Computed values

PBEsol + Landauer transport gives Cl on the Ni site at the (110) twin boundary in MnP-type NiSi (areal solute density 1.47 atoms/nm²) (remark: the same calculation in r2SCAN missed its lab check on pure metals' clean boundaries) a solute-induced increase in specific grain boundary resistance of 0.46 fΩ m², a resistance–area product (RA) of 1.60 fΩ m², an average probability of electron reflection of 49.8 % and a Landauer G/A of 0.3102 ×10¹⁵ S/m².
LAK + Landauer transport predicts that O at the Σ3 (112)[1-10] symmetric tilt grain boundary in fcc Rh (interstitial, 2.83 solute atoms per nm²) (remark: the same calculation in r2SCAN missed its lab check on pure metals' clean boundaries; the solute changed the boundary's structure; the functionals differ widely on the added resistance; may not be converged) has a solute-induced increase in specific grain boundary resistance of 0.055 fΩ m², a resistance–area product (RA) of 0.402 fΩ m², an average probability of electron reflection of 48.4 % and a Landauer G/A of 1.203 ×10¹⁵ S/m².
PBEsol + Landauer transport gives O at the Σ7 (321)[-111] symmetric tilt grain boundary in fcc Cu (interstitial, 4.18 solute atoms per nm²) (remark: the same calculation in r2SCAN missed its lab check on pure metals' clean boundaries; the solute changed the boundary's structure; may not be converged) a solute-induced increase in specific grain boundary resistance of 0.505 fΩ m², a resistance–area product (RA) of 0.660 fΩ m², an average probability of electron reflection of 43.0 % and a Landauer G/A of 0.6521 ×10¹⁵ S/m².
LAK + Landauer transport predicts that Al at the symmetric tilt GB in hcp Ru with boundary plane (10-11) and tilt axis [1-210] (Ru-site substitution, solute areal density 7.6 nm⁻²) (remark: the same calculation in r2SCAN missed its lab check on pure metals' clean boundaries; may not be converged) has a solute-induced increase in specific grain boundary resistance of 0.277 fΩ m², a resistance–area product (RA) of 0.565 fΩ m², an average probability of electron reflection of 47.9 % and a Landauer G/A of 0.8474 ×10¹⁵ S/m².
r2SCAN + Landauer transport predicts that F at the Σ3 (111)[1-10] symmetric tilt grain boundary in bcc Mo (interstitial, 2.91 solute atoms per nm²) (remark: this method missed its lab check on pure metals' clean boundaries; may not be converged) has a solute-induced increase in specific grain boundary resistance of 0.085 fΩ m², a resistance–area product (RA) of 0.870 fΩ m², an average probability of electron reflection of 51.3 % and a Landauer G/A of 0.5896 ×10¹⁵ S/m².
r2SCAN + Landauer transport gives the F interstitial at a (101) twin boundary in C54-phase TiSi₂ (1.24 solutes/nm², a < b < c setting) (remark: this method missed its lab check on pure metals' clean boundaries; may not be converged) a solute-induced increase in specific grain boundary resistance of 0.125 fΩ m², a resistance–area product (RA) of 1.11 fΩ m², an average probability of electron reflection of 41.6 % and a Landauer G/A of 0.3756 ×10¹⁵ S/m².
r2SCAN + Landauer transport gives Al substituting for Ru at the Σ3 (111)[1-10] symmetric tilt grain boundary in CsCl-type RuAl (1.62 solute atoms per nm²) (remark: this method missed its lab check on pure metals' clean boundaries; may not be converged) a solute-induced increase in specific grain boundary resistance of 0.46 fΩ m², a resistance–area product (RA) of 1.97 fΩ m², an average probability of electron reflection of 73.2 % and a Landauer G/A of 0.3721 ×10¹⁵ S/m².
PBEsol + spin-orbit coupling + Landauer transport gives Al at the Σ5 (310)[001] symmetric tilt grain boundary in fcc Ir (substituting for Ir, 4.28 solute atoms per nm²) (remark: the same calculation in r2SCAN missed its lab check on pure metals' clean boundaries; may not be converged) a solute-induced increase in specific grain boundary resistance of 0.202 fΩ m², a resistance–area product (RA) of 1.03 fΩ m², an average probability of electron reflection of 66.7 % and a Landauer G/A of 0.6491 ×10¹⁵ S/m².
LDA + Landauer transport gives Mn substituting for Si at the Σ11 (113)[1-10] symmetric tilt grain boundary in fluorite CoSi₂ (areal solute density 1.07 atoms/nm²) (remark: the same calculation in r2SCAN missed its lab check on pure metals' clean boundaries; what a magnetic solute adds depends strongly on the functional; may not be converged) a solute-induced increase in specific grain boundary resistance of -0.29 fΩ m², a resistance–area product (RA) of 1.57 fΩ m², an average probability of electron reflection of 56.0 % and a Landauer G/A of 0.3577 ×10¹⁵ S/m².
LAK + Landauer transport gives Cl substituting for Ni at the Σ3 (111)[1-10] symmetric tilt grain boundary in CsCl-type NiAl (3.52 solute atoms per nm²) (remark: the same calculation in r2SCAN missed its lab check on pure metals' clean boundaries; the solute changed the boundary's structure; may not be converged) a solute-induced increase in specific grain boundary resistance of 1.45 fΩ m², a resistance–area product (RA) of 2.16 fΩ m², an average probability of electron reflection of 70.0 % and a Landauer G/A of 0.3237 ×10¹⁵ S/m².
r2SCAN + Landauer transport predicts that L12 Al₃Sc Σ5 (310)[001] STGB containing P substituted for Al (areal solute density 1.89 atoms/nm²) (remark: this method missed its lab check on pure metals' clean boundaries; may not be converged) has a solute-induced increase in specific grain boundary resistance of 0.31 fΩ m², a resistance–area product (RA) of 2.10 fΩ m², an average probability of electron reflection of 54.9 % and a Landauer G/A of 0.2608 ×10¹⁵ S/m².